{"compound": "Pd2Al3", "space_group": "P-3m1, no. 164", "system": "free-standing [10-10] nanowire (d = 0.64 nm), wire stoichiometry Al9Pd6, 15 atoms in the 1D unit cell, temperature 300 K, axial current flow", "method": "PBEsol on rescaled r²SCAN geometries", "remark": "not checked against measurements; partly reconstructed from the ideal cut", "ballistic conductance for a Fermi level shift of -0.2 eV [G₀]": 3.76, "ballistic conductance for a Fermi level shift of -0.1 eV [G₀]": 4.00, "ballistic conductance for a Fermi level shift of +0.1 eV [G₀]": 3.55, "ballistic conductance for a Fermi level shift of +0.2 eV [G₀]": 1.67}
{"compound": "5-atom Ag cluster on the β-Si3N4(10-10) surface with NH2 and NH groups at 4.5 and 4.5 per nm², respectively", "system": "best structure from the search, no reaction with the substrate", "method": "rev-vdW-DF2", "remark": "the same calculation in r2SCAN+rVV10 missed its lab check", "energy per atom to break the cluster up completely into isolated adatoms on the surface [eV]": 1.17, "detachment energy of one atom to an isolated adatom [eV]": 0.83, "formation energy per atom with respect to bulk metal [eV]": 1.06, "per-atom atomization energy of the supported cluster, to free atoms and the bare surface [eV]": 1.71, "E_frag (3 + 2 atoms, fragments adsorbed) [eV]": 0.47}
{"compound": "layered hexagonal (held flat) AlN with Ga on 8.33% of the cation sites and Gd on 8.33% of the cation sites", "system": "stress-free, one quasi-random Al40Ga4Gd4N48 cell", "method": "HSE06 on r²SCAN+rVV10 geometries", "remark": "not checked against measurements; 4f levels left out", "E_VBM − E_VBM(wurtzite), aligned at the anions [eV]": 0.84, "shift of the conduction band minimum from its wurtzite-phase value, referenced to the anions [eV]": 0.12}
{"compound": "HF-mediated Si-Si bond rupture of SiH(NH2)2-SiH3 in aqueous solution, a cluster model of SRN (silicon-rich nitride)", "system": "microsolvated by 3 extra waters, 1 mol/L etchant, associative route", "method": "DLPNO-CCSD(T)/CBS//B3LYP-D4 plus ωB97M-V/SMD solvation", "remark": "this method missed its lab check; in ωB97M-V/SMD it lies below a neighboring minimum, so is no barrier from that side", "ΔG(TS2, 2 H transfers) vs. separated reactants at 25 °C [kJ mol⁻¹]": 16.5}
{"compound": "amorphous oxide with a metal composition of In:Ga:Zn = 3:2:1", "system": "Ga atom (bonded to 4 O; to 5 O without the defect; 2.40 Å from the defect) at an O vacancy (charge +2; the missing O was bonded to 1 In and 2 Ga; nearest metals In at 2.2 Å, Ga at 2.4 Å, Ga at 3.2 Å, In at 3.7 Å and Ga at 3.8 Å)", "method": "DFT-r2SCAN", "remark": "not checked against measurements; a learned potential made the glass; without the cell's charged background, about 0.2 eV higher per unit of positive charge; with the core hole its sign may differ", "initial-state ΔBE(Ga 1s) vs. the Ga mean in the defect-free film [eV]": 0.05, "initial-state ΔBE(Ga 1s) vs. the same atom without the defect [eV]": 0.06}
{"compound": "amorphous Ga-Zn-O with Ga:Zn = 1:1", "system": "O atom (neighbours Ga at 1.88 Å (which has 4 O), Zn at 1.91 Å (4 O), Zn at 1.94 Å (4 O), Zn at 2.35 Å (4 O); 2.41 Å from the defect) at interstitial H (charge -1; as H on metal; nearest metals Zn at 1.7 Å, Ga at 1.8 Å, Zn at 2.6 Å, Ga at 2.7 Å and Zn at 2.7 Å)", "method": "DFT-r2SCAN", "remark": "such values missed their lab check; a learned potential made the glass; usually not the lowest form at this charge", "¹⁷O quadrupole coupling constant (C_Q) [MHz]": 3.46, "η (EFG)": 0.40}
{"compound": "ZnCl2 + SiH(CH3)3 → ZnHCl + SiCl(CH3)3 ligand-exchange transition state in the gas phase", "system": "on the singlet potential energy surface", "method": "ωB97X-D3(BJ)", "r(Zn–Cl) for the bond being broken [Å]": 2.26, "Mayer bond order (MBO) of the Zn–Cl bond being broken": 0.63, "r(Si–H) for the bond being broken [Å]": 1.79, "Mayer bond order (MBO) of the Si–H bond being broken": 0.37, "d(Zn–H) of the forming bond [Å]": 1.62, "Mayer bond order of the incipient Zn···H bond": 0.57}
{"compound": "non-crystalline In2O3", "system": "In atom (bonded to 5 O; 3.09 Å from the defect) at interstitial H (charge -1; as H on metal; nearest metals In at 1.8 Å, In at 2.0 Å, In at 3.1 Å, In at 3.2 Å and In at 3.2 Å)", "method": "LAK on r²SCAN geometries", "remark": "such values missed their lab check, which had only other elements; a learned potential made the glass; usually not the lowest form at this charge", "quadrupole coupling constant C_Q of ¹¹⁵In [MHz]": -203}